Calculated properties

crystal, symmetry, theory, net moment [μB per atom]
Au3Cd2In, P2/c, r2SCAN meta-GGA, 0.00
SiB4O8, C2, r2SCAN meta-GGA, 0.00
A7 P, R-3m, r2SCAN+D4, 0.00
zinc aluminum tin phosphide ZnAl2SnP4, I-4, r2SCAN meta-GGA, 0.00